Simulation summary

[rVV10] trigonal TiMo3Se2Te6 (space group #156): average DOS within approximately ±0.4 eV of the Fermi level = 0.334 states/eV per atom, G_VRH = 22.23 GPa, Hill Young's modulus EH = 56.23 GPa, elastic constant C11 = 109.5 GPa, elastic constant C12 = 33.62 GPa, elastic constant C13 = 14.63 GPa
[vdW-DF3-opt1] monoclinic Au2Zn (space group #12): average DOS within approximately ±0.4 eV of the Fermi level = 0.270 states/eV per atom
[PBEsol] WC-type VN (space group #187): average DOS within approximately ±0.4 eV of the Fermi level = 0.237 states/eV per atom, G_VRH = 280.4 GPa, Hill Young's modulus EH = 668.9 GPa, elastic constant C11 = 669.9 GPa, elastic constant C12 = 205.6 GPa, elastic constant C13 = 145.5 GPa [experiment: VN (NaCl type, Fm-3m): shear modulus 142 GPa; VN (cubic, Fm-3m): Young's modulus 380 GPa (298 K)]
[optB88-vdW] LaLuSbBi (space group Cm): average DOS within approximately ±0.4 eV of the Fermi level = 0.176 states/eV per atom
[HSE06] tetragonal TaAu4 (space group #139): average DOS within approximately ±0.4 eV of the Fermi level = 0.360 states/eV per atom
[r2SCAN] Pd7Au (space group C2/m): average DOS within approximately ±0.4 eV of the Fermi level = 1.603 states/eV per atom, highest Γ-point phonon frequency of the simulation cell = 211.5 1/cm, enthalpy of mixing ΔH_mix with respect to pure P63/mmc palladium and P63/mmc gold = -21.45 meV per atom
[PBEsol] cubic Cs2CoCl6 (space group #225): average DOS within approximately ±0.4 eV of the Fermi level = 0.891 states/eV per atom, electron spin polarization in an energy window around EF = -50.63 %, G_VRH = 5.71 GPa, Hill Young's modulus EH = 14.76 GPa, elastic constant C11 = 17.41 GPa, elastic constant C12 = 9.18 GPa
[HSE06] trigonal Ta2HfSi3C6 (space group #156): average DOS within approximately ±0.4 eV of the Fermi level = 0.254 states/eV per atom